DFT results

HSE gives ZrSb in Cmcm (remark: doubtful: it includes the strain energy of another functional's geometry) a ΔE$_{f}$ of -0.86 eV per atom.